compound, symmetry, system, theory, remark, work function [eV], expt.
AuCrS2, R-3m, "(11-20) surface, 5.3 Å film", GGA-PBE, -, 5.09, -
Zn, -, "(10-10)-cut slab, approx. thickness 11 Å, Mg instead of the outermost Zn", rev-vdW-DF2, -, 3.83, -
Mn3As2(010), "C2/m, #12", 6.9-Å-thick slab, GGA-PBEsol, -, 4.48, -
NiRhCuAl, Pmm2, "(110) surface, 8.6 Å film", GGA-PBEsol, -, 4.97, -
W2NbS6, -, "Bi(S) center (next to 1 Nb and 2 W) in a sheet, substitution level 1/30", optB88-vdW, doubtful, 5.79, -
FeB-type HfSi(001), -, 5.2-Å-thick slab, GGA-PBE, -, 4.15, -
δ-WN, P-6m2, "(11-20) surface, 5.7 Å film", GGA-PBE, -, 4.51, WN (phase not stated): work function = 5 eV (capacitor top electrode material)
TaWSi4, Cmmm, "(010) surface, 15.9 Å film", GGA-PBE, -, 4.35, -